Within RPBE//rev-vdW-DF2, the surface reaction CH3CHNHCH3_ads → CH3CNHCH3_ads + H_ads on single-crystal Ru(10-15) (remark: not checked against measurements) is found to have a ΔEr (each adsorbed species calculated separately) of -0.09 eV.

the reaction Mo(OH)Cl4* → MoOCl4* + H* on Mo(321) was studied in optB88-vdW//rev-vdW-DF2 (remark: this method puts whole depositions too far uphill), where its ΔEr (each adsorbed species calculated separately) equals -1.05 eV.